Crystal; Space group; Case; Functional; Remark; Result
rhombohedral Ta₂Mo₅; R3̄m, no. 166; -; EAM (force field); -; "C44 103.7 GPa; Poisson's ratio (Voigt–Reuss–Hill average) 0.311; polycrystalline longitudinal sound velocity 5.566 km s⁻¹; transverse wave speed c_T in a polycrystalline solid 2.913 km s⁻¹; elastic Debye temperature θ_D 383.3 K"
tetragonal TiNi₂Si₃; I4/mmm, no. 139; -; MS1; -; electronic density of states near the Fermi level (within about 0.4 eV) 0.430 states/eV per atom
trigonal VTiMoS₆; P3m1, no. 156; -; r2SCAN+rVV10; -; "spin polarisation in the vicinity of the Fermi level -20.99 %; maximum spin magnetic moment on a single atom 0.997 μB"
orthorhombic NaAcPb₂S₄; Cccm, no. 66; -; BEEF-vdW; doubtful: it includes the strain energy of another functional's geometry; energy relative to the ordered I4/mmm structure 18.68 meV per atom
CV2; P-3m1; +2% biaxial strain in the (11-20) plane, other dimensions held; v2-sregTM; -; average Fermi velocity 2.161 10⁵ m/s
monoclinic C₄H₄N₆S₂; C2/c, no. 15; pressurized to 4 GPa; DSH; -; theoretical E_g (direct) 6.019 eV
tetragonal Cu₂GaAlS₄; I4̄, no. 82; -; PBEsol; -; m_e* 0.18 m0
tetragonal FePd₃Ni₁₂; P4/mmm, no. 123; -; MACE-MPA-0 (machine-learned potential); -; lowest zone-center optical phonon frequency (negative if imaginary) 77.34 1/cm
Cu2ZnSi2; C2/m; +1% biaxial strain in the (001) plane; r2SCAN-L; -; electronic density of states near the Fermi level (within about 0.2 eV) 0.308 states/eV per atom
TiSn2Se6; -; sheet; PBEsol; -; electronic density of states near the Fermi level (within about 0.2 eV) 0.244 states/eV per atom
trigonal WNb₂S₂Te₄; P3m1, no. 156; -; rev-vdW-DF2; -; electronic density of states near the Fermi level (within about 0.2 eV) 1.005 states/eV per atom
Co5CuTi6; Cmmm; -; PBEsol+DMFT; -; theoretical VBM–CBM gap 0.0 eV
cubic Cr₆InSi; Pm3̄, no. 200; +2% (001) biaxial strain; r2SCAN; -; average volume per atom 13 Å^3/atom
cubic Cs₂KRuC₆N₆; Fm3̄m, no. 225; -; r2SCAN; -; "electronic density of states near the Fermi level (within about 0.4 eV) 0.277 states/eV per atom; spin polarisation in the vicinity of the Fermi level -88.02 %; maximum spin magnetic moment on a single atom 0.719 μB"
cubic UIrSb; F4̄3m, no. 216; -; r2SCAN; -; "C12 94.64 GPa; C44 33.21 GPa; maximum spin magnetic moment on a single atom 2.034 μB; Poisson's ratio (Voigt–Reuss–Hill average) 0.359; polycrystalline longitudinal sound velocity 3.815 km s⁻¹; transverse wave speed c_T in a polycrystalline solid 1.789 km s⁻¹"
orthorhombic Pt₂Ni₃TiAl₆; Amm2, no. 38; +0.75% axial strain in the [100] direction; LDA; -; theoretical VBM–CBM gap 0.0 eV
SnSi4CGe4; I-4m2; -; PBEsol; -; electronic density of states near the Fermi level (within about 0.2 eV) 0.198 states/eV per atom
tetragonal Ba₄SrO₅; I4/m, no. 87; -; BLYP; -; theoretical E_g (direct) 2.282 eV
orthorhombic Ta₂TiVO₈; Cmmm, no. 65; -; PET-OMat-S (machine-learned potential); -; average volume per atom 12 Å^3/atom
orthorhombic MnFe₃PtCo; Pmm2, no. 25; -; PET-OMat-S (machine-learned potential); -; formation enthalpy 0.0 eV/atom
rhombohedral La₂FeRhO₆; R3̄, no. 148; -; r2SCAN; -; formation enthalpy -2.6 eV/atom
YCdAsO; P4/nmm; -; r2SCAN; without LO-TO splitting; highest phonon wavenumber at q = 0 (without LO–TO splitting) 458 1/cm
monoclinic WTaMoCo₅; Cm, no. 8; constrained to the WTaMoRu₅ lattice; LDA; -; net spin moment 0.0 Bohr magnetons per atom
rhombohedral Ti₂V₃Mo; R3̄m, no. 166; -; r2SCAN; -; bulk modulus B_0 171 GPa
cubic Cs₂KMoBr₆; Fm3̄m, no. 225; -; r2SCAN; -; "directionally averaged hole effective mass (harmonic mean) 2.818 m0; G_VRH 8.10 GPa; Young's modulus (Voigt–Reuss–Hill average) 21.03 GPa; C11 41.57 GPa; C12 5.31 GPa; C44 4.39 GPa"
rhombohedral SnIn₆Te₁₀; R3̄m, no. 166; -; r2SCAN+D3(BJ); -; formation enthalpy -0.4 eV/atom
tetragonal RuCuCo₂Al₄; I4/mmm, no. 139; -; PBEsol; -; "C33 236.7 GPa; C44 131.1 GPa; Poisson's ratio (Voigt–Reuss–Hill average) 0.264; polycrystalline longitudinal sound velocity 6.936 km s⁻¹; transverse wave speed c_T in a polycrystalline solid 3.929 km s⁻¹; elastic Debye temperature θ_D 565.9 K"
orthorhombic VPtGa; Cmcm, no. 63; -4.5% axial strain along [010] at fixed cross-section; HSE12s; -; "electronic density of states near the Fermi level (within about 0.4 eV) 0.257 states/eV per atom; maximum spin magnetic moment on a single atom 2.178 μB"
Ti3MoCo4; R-3m; -; BEEF-vdW; -; "electronic density of states near the Fermi level (within about 0.2 eV) 0.755 states/eV per atom; spin polarisation in the vicinity of the Fermi level 41.72 %; maximum spin magnetic moment on a single atom 1.330 μB"
monoclinic Ca₂La₂Pd₂CuAg; Cm, no. 8; -; r2SCAN+SOC; -; electronic density of states near the Fermi level (within about 0.2 eV) 0.668 states/eV per atom
monoclinic Sn₂Pb₇Si; Cm, no. 8; pressurized to 2 GPa; LDA; -; average volume per atom 35 Å^3/atom
orthorhombic Hf₂Ga₃Si; Fddd, no. 70; -; r2SCAN-L; doubtful: it includes the strain energy of another functional's geometry; formation enthalpy -0.2 eV/atom